Calculated properties

MnBi$_{2}$O$_{6}$ (P-31m) by WC (remark: doubtful: it includes the strain energy of another functional's geometry) -> ΔH$_{f}$ -1.02 eV/atom
Ba2TcS4 (I4/mmm) by HSE06 (remark: doubtful: it includes the strain energy of another functional's geometry) -> ΔH$_{f}$ -1.39 eV/atom
CaFeIrGe$_{2}$ (I-4m2) by PBEsol -> ΔH$_{f}$ -0.51 eV/atom
Mn$_{3}$PtNi$_{2}$ (Cmmm) by SCAN (remark: not the ground state; doubtful: it includes the strain energy of another functional's geometry) -> ΔH$_{f}$ -0.42 eV/atom
GaBPAs (Pmm2) by PBEsol -> ΔH$_{f}$ -0.09 eV/atom
NbMo3 (Immm) by BEEF-vdW (remark: doubtful: it includes the strain energy of another functional's geometry) -> ΔH$_{f}$ -0.08 eV/atom
LuAsO3 (R3m) by PBEsol -> ΔH$_{f}$ -2.43 eV/atom
Pt$_{3}$Ag$_{5}$ (R-3m) by HSE06 (remark: doubtful: it includes the strain energy of another functional's geometry) -> ΔH$_{f}$ -0.05 eV/atom